crystal	space group	case	lab value	theory	remark	result
Mo<sub>2</sub>C	Pnnm	(110) face, 10.4 Å thick film	Mo2C (phase not stated): work function 4.74 eV	r2SCAN+D3(BJ)-ATM	-	work function 3.90 eV
Zr<sub>2</sub>Pd<sub>2</sub>InSb	I-42d	-	-	PET-OMAD-S (machine-learned potential)	-	elastic constant C44 56.88 GPa; Poisson's ratio (Hill average) 0.315; longitudinal speed of sound in a polycrystal 4.772 km/s; transverse speed of sound in a polycrystal 2.479 km/s; elastic Debye temperature 299.8 K
Co3Al4	R3m	-	-	r²SCAN	doubtful	volume 13.1 Å³/atom
Nb<sub>6</sub>SnSe<sub>8</sub>	P-3	-	-	GGA-PBEsol	doubtful: the average over energy may be far from the value at the Fermi level itself, and can even change the other way	density of states within about 0.4 eV of the Fermi level 0.393 states/eV per atom
Pd<sub>2</sub>SeS<sub>3</sub>	Pc	isolated sheet, 2 ML	-	r2SCAN+rVV10	-	electron affinity 4.72 eV
LuAuIn	P-62m	(10-10) surface, 6.7 Å film	-	GGA-PBEsol	-	surface energy 1.44 J/m2
Mg<sub>3</sub>La<sub>4</sub>Sc	-	(110)-cut slab, thickness ≈ 11 Å	-	HSE	-	density of states within about 0.2 eV of the Fermi level 0.846 states/eV per atom
LiNbO3-type ZnGeO<sub>3</sub>	-	Rh atom occupying a Ge lattice site, 1 of 8 replaced	-	r²SCAN	-	net spin moment of the cell 1 μB; largest spin moment on one atom 0.544 μB
Ta<sub>2</sub>MoN<sub>3</sub>	P-62m	(10-11) face, 9.7 Å thick film	-	GGA-PBEsol	-	density of states within about 0.2 eV of the Fermi level 0.360 states/eV per atom
InAu	Pm-3m	-	-	r²SCAN	-	density 12.50 g/cm³; mean distance to the nearest neighbour 2.997 Å; mean distance from Au to its 8 nearest neighbours 2.997 Å; mean distance from In to its 8 nearest neighbours 2.997 Å
YNiAu	P21/c	(001) surface, 10.3 Å film	-	GGA-PBEsol	-	density of states within about 0.2 eV of the Fermi level 0.677 states/eV per atom
CaNiPN	P4/nmm	(100) face, 10.9 Å thick film	-	v2-sregTM	-	work function 3.37 eV